Calculated properties

With r2SCAN+D3(BJ), we obtain for neutral hydrogen in an interstitial position in thorium titanate (#15) (calculated in a cell of 36 atoms) a net spin moment of the cell of 1 μB and a largest spin moment on one atom of 0.287 μB.
Calculations on Br substituting for S (3-fold site) in Sb2S3 (C2/m) (1 in 18) with PBE+D3(BJ) (remark: doubtful: the moment doesn't fit the electron count, so bands are partly filled on this k-mesh) yield a net spin moment of the cell of 0.639 μB and a largest spin moment on one atom of 0.130 μB.
Calculations on Hg substituting for Al in ScAlN2 (R-3m) (1 in 8) with DFT (r2SCAN) yield a net spin moment of the cell of 1 μB and a largest spin moment on one atom of 0.141 μB.
Calculations on neutral copper in an interstitial position in KMgP (#67) (biaxially strained by -4.5% in the (110) plane (ordered-cell indices), supercell of 24 atoms) with rev-vdW-DF2+U (remark: doubtful) yield a net spin moment of the cell of 0.184 μB and a largest spin moment on one atom of 0.026 μB.
Calculations on a neutral V-on-Nb antisite in VNbO4 (I41md) (36-atom cell) with hybrid DFT (HSE06) yield a net spin moment of the cell of 12 μB and a largest spin moment on one atom of 1.509 μB.
Calculations on a neutral hafnium vacancy in Hf2ZrTiO8 (#111) (calculated in a cell of 24 atoms) with revPBE yield a net spin moment of the cell of 0.006 μB and a largest spin moment on one atom of 0.001 μB.
With PBE+D3(BJ), we obtain for phosphorus incorporated on the selenium sublattice in In4TeSeS2 (#156) (at a (0001) biaxial strain of -1.5% (ordered structure's axes), site fraction 1/4) (remark: doubtful: the moment doesn't fit the electron count, so bands are partly filled on this k-mesh) a net spin moment of the cell of 0.738 μB and a largest spin moment on one atom of 0.066 μB.
Calculations on mercury incorporated on the titanium sublattice in a sheet of titanium trichloride (on 1 of 8 sublattice sites) with DFT (PBE) yield a net spin moment of the cell of 6 μB and a largest spin moment on one atom of 0.744 μB.
With DFT (PBEsol), we obtain for a neutral sodium antisite on the chromium site in sodium chromite (#12) (calculated in a cell of 32 atoms) (remark: doubtful: the moment doesn't fit the electron count, so bands are partly filled on this k-mesh) a net spin moment of the cell of 2.337 μB and a largest spin moment on one atom of 2.591 μB.
With WC, we obtain for a neutral Ge vacancy in GeSi5 (P3m1) (24-atom cell) (remark: doubtful) a net spin moment of the cell of 0.207 μB and a largest spin moment on one atom of 0.068 μB.
With DFT-LDA, we obtain for a neutral sulfur vacancy in chromium sulfide bromide (#59) (calculated in a cell of 36 atoms) a net spin moment of the cell of 38 μB and a largest spin moment on one atom of 3.415 μB.
With optB88-vdW, we obtain for arsenic incorporated on the sulfur sublattice (next to 3 Zr) in HfZrS4 (#164) (on 1 of 16 sublattice sites) (remark: doubtful) a net spin moment of the cell of 0.310 μB and a largest spin moment on one atom of 0.130 μB.
Calculations on a neutral iron vacancy in NiFeSb (#160) (calculated in a cell of 24 atoms) with BLYP (remark: doubtful: the moment doesn't fit the electron count, so bands are partly filled on this k-mesh) yield a net spin moment of the cell of 3.75 μB and a largest spin moment on one atom of 3.020 μB.
Calculations on a neutral strontium antisite on the tantalum site in cubic double perovskite strontium aluminum tantalate (calculated in a cell of 40 atoms) with LAK yield a net spin moment of the cell of 3 μB and a largest spin moment on one atom of 0.284 μB.
Calculations on cadmium incorporated on the manganese sublattice in manganese sulfide (#166) (on 1 of 14 sublattice sites) with DFT (PBE) yield a net spin moment of the cell of 5 μB and a largest spin moment on one atom of 4.115 μB.
With DFT (PBE), we obtain for a neutral cesium vacancy (4-fold site) in anticotunnite cesium selenide (calculated in a cell of 24 atoms) (remark: doubtful: the moment doesn't fit the electron count, so bands are partly filled on this k-mesh) a net spin moment of the cell of 0.578 μB and a largest spin moment on one atom of 0.060 μB.
Calculations on vanadium incorporated on the molybdenum sublattice (next to 6 Se) in Mo2SSe3 (#156) (on 1 of 8 sublattice sites) with DFT (PBE) (remark: doubtful: the moment doesn't fit the electron count, so bands are partly filled on this k-mesh) yield a net spin moment of the cell of 0.675 μB and a largest spin moment on one atom of 0.379 μB.
Calculations on Ga substituting for Si in SiGe2N4 (P21/m) (1 in 4) with DFT (PBE) (remark: doubtful: the moment doesn't fit the electron count, so bands are partly filled on this k-mesh) yield a net spin moment of the cell of 0.778 μB and a largest spin moment on one atom of 0.173 μB.
Calculations on aluminum incorporated on the vanadium sublattice in TiVS4 (#164) (doped at 1 in 4, biaxially strained by -2.4% in the (0001) plane) with DFT-LDA (remark: doubtful) yield a net spin moment of the cell of 0.000 μB.
Calculations on a neutral Pb-on-Br antisite in HPbOBr (Pnma) (32-atom cell) with DFT (PBEsol) (remark: doubtful: the moment doesn't fit the electron count, so bands are partly filled on this k-mesh) yield a net spin moment of the cell of 2.625 μB and a largest spin moment on one atom of 0.606 μB.
Calculations on Cr substituting for Zn in rock-salt ZnO (Fm-3m) (1 in 16) with DFT (PBE) (remark: doubtful: the moment doesn't fit the electron count, so bands are partly filled on this k-mesh) yield a net spin moment of the cell of 3.037 μB and a largest spin moment on one atom of 2.857 μB.
With DFT (PBEsol), we obtain for gold incorporated on the iron sublattice in L21 TaFe2Al (on 1 of 16 sublattice sites) (remark: doubtful: the moment doesn't fit the electron count, so bands are partly filled on this k-mesh) a net spin moment of the cell of 1.668 μB and a largest spin moment on one atom of 0.418 μB.
Calculations on chlorine incorporated on the oxygen sublattice (4-fold site) in lithium metagermanate (#36) (on 1 of 18 sublattice sites) with PW91 yield a net spin moment of the cell of 0.996 μB and a largest spin moment on one atom of 0.328 μB.
Calculations on a neutral gallium vacancy in Ga3PO7 (#160) (calculated in a cell of 33 atoms) with DFT (PBE) yield a net spin moment of the cell of 3 μB and a largest spin moment on one atom of 0.508 μB.